Q: What does r2SCAN give for the (0 1 0) TaIr$_5$ surface [#65] (11.6 Å thick layer)?
A: The mean NN distance is 2.666 Å, the film thickness measured between the outermost atomic centers is 9.494 Å and the shortest interatomic distance is 2.631 Å.